- Mn2IrCo2CuAl2 (P-4m2): r2SCAN magnetic moment 1.23 Bohr magnetons per atom
- La2Ir4CoAs3 (P-4m2), neutral point defect v_{Ir} (site 1 of 3), periodic cell with 30 atoms: r²SCAN+rVV10 mean density of states in a window of roughly ±0.4 eV centred on E_F 0.445 states/eV per atom, degree of spin polarisation around E_F -13.95 %, total magnetic moment per cell 7.631 Bohr magnetons, largest atomic spin magnetic moment 2.161 Bohr magnetons
- ordered Mg0.2Cd0.2Zn0.6Te (R3m), (11-20) surface, 6.6 Å thick: PBEsol ionization potential 5.32 eV
- Sb2Se3 (P21/m), P substituting for Se (site 3 of 3), 1 in 24: HSE06 (remark: doubtful: the cells may differ in a second way, such as a distortion that only some of them made, so their differences needn't come from the stated change) calculated max. energy gap near E_F 0.835 eV; vs measured: undoped Sb2Se3 (Pnma): band gap 1.18 eV (298 K)
- Heusler ScPd2Sn: HSE06 calculated E_g 0.00 eV; vs measured: band gap 0 eV (BiF3 type, a metal, no gap)
- Ni3V2O8 (Cmce), Pd substituting for Ni (site 1 of 2), 1 in 6: PBEsol calculated E_LUMO − E_HOMO 0.045 eV
- In2Ga2BAs5 (Cm), (010) surface, 5.9 Å film: PBEsol electron affinity χ 4.88 eV
- TiZrSeO5 (Pm): vdW-DF-C09 mean density of states in a window of roughly ±0.4 eV centred on E_F 0.264 states/eV per atom, largest atomic spin magnetic moment 0.000 Bohr magnetons
- HfPt3Pd4 (Immm), (010) surface, 8.0 Å thick: HSE06 vacuum work function 4.85 eV
- CaHf2Ir2 (I4/mmm), (100) surface, 6.6 Å thick: r2SCAN average nearest-neighbour interatomic distance 2.714 Å, slab thickness d between the centres of the outermost atoms 4.447 Å
- Sr2Fe2OSe2F2 (I4/mmm), (100) surface, 6.0 Å film: HSEsol (remark: doubtful: the result may owe much to the strain of another method's geometry) mean density of states in a window of roughly ±0.2 eV centred on E_F 0.044 states/eV per atom, degree of spin polarisation around E_F 23.60 %
- Zr2Pt3Se10 (C2/m), sheet, 2 layers: LDA ionization potential 5.47 eV